DFT results

1. Re2TaB6 (R-3m, rhombohedral), no spin: r2SCAN compression modulus 329 GPa